Simulation summary

Mg1 Si2 Sr1 Zn2 in P-3m1, trigonal, (11-20) slab, 6.3 Å thick film by r2SCAN → density of states within about 0.2 eV of the Fermi level 0.475 states/eV per atom